Calculated properties

At the r2SCAN+rVV10 level, the band of the scissor of NH2 bonded to N (mixed with the wag of NH2 bonded to N; one mode per cell) at the reacting site after the step N-MoF5* + N2H4 → N-MoF4(NHNH2)* + HF (earlier: MoF6 binds at N-H and loses F as HF; one surface proton had also moved) on β-phase Si3N4 (0001) surface with areal densities of 6.0 NH2/nm² and 6.0 NH/nm² (cell covering 1.5 square nanometres) (remark: such values missed their lab check in r2SCAN+rVV10; the product may have lower forms) shows a vibrational frequency in the harmonic approximation of 1626 cm⁻¹.

At the PBEsol level, the band of the bend of CH bonded to two C and Ru (mixed with the C-C stretch of CH bonded to two C and Ru; skeletal bend at CH bonded to two C and Ru; the highest in wavenumber of 6 such; 2 modes per cell) at the reacting site after the step Si-H* + RuCp2 → Si-Ru(C5H5)* + CpH on (2×1)-reconstructed Si(100) surface with each dimer atom capped by a single H (cell covering 1.2 square nanometres) (remark: the product may have lower forms) shows an intensity-weighted band center in the harmonic approximation of 1388 cm⁻¹.

According to HSE06 at r2SCAN's lattice, a vacancy of C next to interstitial H in 4H-SiC (P63mc) (4H polytype, charge 0, Cs symmetry, local vibrational mode: the highest of 2, mainly a stretch of Si-H) (remark: rough, as the stretch pulls hard on its neighbours) has an ω_harm (96-site cell, 1 k-point) of 1332 cm⁻¹.

At the RPBE at r2SCAN's lattice level, Ta at the Hf position adjacent to H at an interstitial site in ordered Hf0.5Zr0.5O2 (Pc, No. 7) (polar orthorhombic phase, Hf and Zr in alternate (001) planes, charge 0, C1 symmetry, local vibrational mode: the 2nd highest of 3) shows a vibrational frequency in the harmonic approximation of 1254 cm⁻¹.

At the PBEsol level, the band of the in-plane vibration of H bonded to three Ru (the lower in wavenumber of 2 such; one mode per cell) at the reacting site after the step aniline → NHPh* + H* (aniline dissociates at a bond to H) on clean Ru(0001) (cell covering 1.0 square nanometres) (remark: such values missed their lab check in r2SCAN+rVV10; the product may have lower forms) shows a vibrational frequency in the harmonic approximation of 794 cm⁻¹.

According to rev-vdW-DF2, the band of the Si-O stretch of OH bonded to Si (mixed with the motion of the slab's own bonds; one mode per cell) at the reacting site after the step O-HfCl3* + NH3 → O-HfCl2(NH2)* + HCl (earlier: HfCl4 binds at O-H and loses Cl as HCl) on α-cristobalite SiO2(101) surface with 4.9 single silanol groups per nm² (cell covering 1.6 square nanometres) (remark: such values missed their lab check in r2SCAN+rVV10; the product may have lower forms) has a vibrational frequency in the harmonic approximation of 938 cm⁻¹.

At the rev-vdW-DF2 level, the band of the O-H stretch of OH bonded to Hf (one mode per cell) at the reacting site after the step O-HfCl3* + H2O → O-HfCl2(OH)* + HCl (earlier: HfCl4 binds at O-H and loses Cl as HCl) on hydroxylated (0001) surface of α-Al2O3 at a bridging OH coverage of 15.3 nm⁻² (cell covering 1.4 square nanometres) (remark: such values missed their lab check in r2SCAN+rVV10; the product may have lower forms) shows a vibrational frequency in the harmonic approximation of 3724 cm⁻¹.

According to rev-vdW-DF2, the band of the bend of GeH bonded to three Ge (4 modes per cell) at the reacting site after the step Ge-H* + MoO2Cl2 → Ge-MoO2Cl* + HCl on (2×1)-reconstructed Ge(100) surface with each dimer atom capped by a single H (cell covering 1.3 square nanometres) (remark: the product may have lower forms) has an intensity-weighted band center in the harmonic approximation of 515 cm⁻¹.

At the rev-vdW-DF2 level, the band of the Hf-O stretch of OH bonded to Hf and In (mixed with the In-O stretch of OH bonded to Hf and In; skeletal bend at In bonded to six O; one mode per cell) at the reacting site after the step O-H* + HfCl4 → O-HfCl3* + HCl on hydroxylated (111) facet of bixbyite-structured In2O3 with 3.4 bridged OH groups/nm² (cell covering 1.8 square nanometres) (remark: such values missed their lab check in r2SCAN+rVV10; noisy force constants; the product may have lower forms) shows a vibrational frequency in the harmonic approximation of 404 cm⁻¹.

At the ωB97X-D3(BJ) level, gaseous VOBr2 (name: dibromooxovanadium) shows a harmonic frequency ω_1 (of 6 modes, lowest first) of 58 cm⁻¹, a harmonic frequency ω_2 (of 6 modes, lowest first) of 79 cm⁻¹, a harmonic frequency ω_3 (of 6 modes, lowest first) of 200 cm⁻¹, a harmonic frequency ω_4 (of 6 modes, lowest first) of 283 cm⁻¹, a harmonic frequency ω_5 (of 6 modes, lowest first) of 442 cm⁻¹ and a harmonic frequency ω_6 (of 6 modes, lowest first) of 1167 cm⁻¹.

At the HSE06 at r2SCAN's lattice level, F at an interstitial site in InGaZnO4 (indium gallium zinc oxide) (P2/m, No. 10) (Ga and Zn ordered in rows, charge -1, Cs symmetry, local vibrational mode: the highest of 3, mostly of atoms other than the defect's F) (remark: its lab check passed, but had no case like this) shows a vibrational frequency in the harmonic approximation of 755 cm⁻¹.

At the ωB97X-D3(BJ) level, gaseous BF(OH)⁺ (singlet, cation of: fluoro(hydroxo)boron) shows a harmonic frequency ω_1 (of 6 modes, lowest first) of 411 cm⁻¹, a harmonic frequency ω_2 (of 6 modes, lowest first) of 467 cm⁻¹, a harmonic frequency ω_3 (of 6 modes, lowest first) of 502 cm⁻¹, a harmonic frequency ω_4 (of 6 modes, lowest first) of 1061 cm⁻¹, a harmonic frequency ω_5 (of 6 modes, lowest first) of 2109 cm⁻¹ and a harmonic frequency ω_6 (of 6 modes, lowest first) of 3772 cm⁻¹.

According to ωB97X-D3(BJ), gaseous InFI2⁻ (doublet, anion of: fluorodiiodoindium) has a harmonic frequency ω_1 (of 6 modes, lowest first) of 41 cm⁻¹, a harmonic frequency ω_2 (of 6 modes, lowest first) of 96 cm⁻¹, a harmonic frequency ω_3 (of 6 modes, lowest first) of 98 cm⁻¹, a harmonic frequency ω_4 (of 6 modes, lowest first) of 166 cm⁻¹, a harmonic frequency ω_5 (of 6 modes, lowest first) of 186 cm⁻¹ and a harmonic frequency ω_6 (of 6 modes, lowest first) of 493 cm⁻¹.

At the ωB97X-D3(BJ) level, gaseous TiClBr2⁺ (singlet, cation of: dibromochlorotitanium) shows a harmonic frequency ω_1 (of 6 modes, lowest first) of 83 cm⁻¹, a harmonic frequency ω_2 (of 6 modes, lowest first) of 101 cm⁻¹, a harmonic frequency ω_3 (of 6 modes, lowest first) of 112 cm⁻¹, a harmonic frequency ω_4 (of 6 modes, lowest first) of 364 cm⁻¹, a harmonic frequency ω_5 (of 6 modes, lowest first) of 475 cm⁻¹ and a harmonic frequency ω_6 (of 6 modes, lowest first) of 567 cm⁻¹.

According to r2SCAN+rVV10, the band of the umbrella of CH3 bonded to N (mixed with the antisymmetric deformation of CH3 bonded to N; 6 modes per cell) at the reacting site after the step N-H* + Hf(NMe2)4 → N-Hf(NMe2)3* + HNMe2 on AlN(10-10), with one NH2 on each top Al and one H on each top N (0.9 nm² cell) (remark: noisy force constants; the product may have lower forms) has an intensity-weighted band center in the harmonic approximation of 1433 cm⁻¹ and a harmonic band position after H → D exchange of 1062 cm⁻¹.

According to ωB97X-D3(BJ), gaseous SnOCl2⁻ (doublet, anion of: dichlorooxotin) has a harmonic frequency ω_1 (of 6 modes, lowest first) of 106 cm⁻¹, a harmonic frequency ω_2 (of 6 modes, lowest first) of 120 cm⁻¹, a harmonic frequency ω_3 (of 6 modes, lowest first) of 141 cm⁻¹, a harmonic frequency ω_4 (of 6 modes, lowest first) of 286 cm⁻¹, a harmonic frequency ω_5 (of 6 modes, lowest first) of 297 cm⁻¹ and a harmonic frequency ω_6 (of 6 modes, lowest first) of 610 cm⁻¹.

According to r²SCAN, a Si antisite on the Hf site adjacent to H at an interstitial site in zircon-type hafnium(IV) silicate (charge -1, C1 symmetry, local vibrational mode: the highest of 4, mainly a stretch of Si-H) has a vibrational frequency in the harmonic approximation of 2730 cm⁻¹, an ω_harm (defect H → D) of 1966 cm⁻¹ and a harmonic wavenumber for ²⁸Si → ³⁰Si isotopic substitution at the Si atom of the defect of 2727 cm⁻¹.

According to ωB97X-D3(BJ), gaseous Ge(O)H⁻ (singlet, anion of: hydridooxogermanium) has a harmonic frequency ω_1 (of 3 modes, lowest first) of 735 cm⁻¹, a harmonic frequency ω_2 (of 3 modes, lowest first) of 877 cm⁻¹ and a harmonic frequency ω_3 (of 3 modes, lowest first) of 1449 cm⁻¹.

According to PBEsol at r2SCAN's lattice, P at the Zn position in ZnO (zinc monoxide) (charge +3, C3v symmetry, local vibrational mode: the 3rd highest of 3 found about its light atoms, mostly of atoms other than the defect's P) (remark: its lab check passed, but had no case like this; further local modes may be missing) has a vibrational frequency in the harmonic approximation of 830 cm⁻¹.

At the HSE06 at r2SCAN's lattice level, a vacant Hf site adjacent to H at an interstitial site in monoclinic hafnium(IV) oxide (charge -1, at a 3-fold site of O, C1 symmetry, local vibrational mode: the 3rd highest of 3, shared by the defect's O and H) (remark: its lab check passed, but had no case like this; the structure may be metastable in r2SCAN; the structure changed as it relaxed) shows a vibrational frequency in the harmonic approximation of 905 cm⁻¹.

At the ωB97X-D3(BJ) level, gaseous PF2Br⁺ (doublet, cation of: bromodifluorophosphine) shows a harmonic frequency ω_1 (of 6 modes, lowest first) of 218 cm⁻¹, a harmonic frequency ω_2 (of 6 modes, lowest first) of 268 cm⁻¹, a harmonic frequency ω_3 (of 6 modes, lowest first) of 386 cm⁻¹, a harmonic frequency ω_4 (of 6 modes, lowest first) of 494 cm⁻¹, a harmonic frequency ω_5 (of 6 modes, lowest first) of 985 cm⁻¹ and a harmonic frequency ω_6 (of 6 modes, lowest first) of 1051 cm⁻¹.

According to HSE06 at r2SCAN's lattice, Be at the In position adjacent to H at an interstitial site in InP (indium monophosphide) (charge 0, C3v symmetry, local vibrational mode: the highest of 7 found about its light atoms, mainly a stretch of P-H) (remark: further local modes may be missing) has an ω_harm (64-site cell, 1 k-point) of 2378 cm⁻¹.